Calculated properties

We ran r²SCAN on Lu1 O4 Rb2 Y1 (No. 164) and found that its density is 6.23 g/cm³, its energy above competing phases is 4 meV/atom and its cohesive energy is 5.61 eV/atom. When pyrochlore Eu₂Pt₂O₇ is calculated with r2SCAN+rVV10, the volume is 12.3 Å³ per atom.